Simulation summary

Crystal, Functional, Remark, Result
elementary step CHNH2* + * → NH2* + CH* on Al-terminated Al3Ti(110), rev-vdW-DF2, this method missed its lab check, activation energy (E_a) relative to the adsorbed reactant state 0.57 eV
"reaction SiI3CH2CHCH2(a) → SiI2CH2CHCH2(a) + I(a) on IrSi(011), Si termination, b < a < c axis convention", r²SCAN+rVV10//rev-vdW-DF2, the same calculation in rev-vdW-DF2 missed its lab check, activation energy (E_a) relative to the adsorbed reactant state 0.75 eV; apparent activation energy relative to the gas-phase reactant -1.20 eV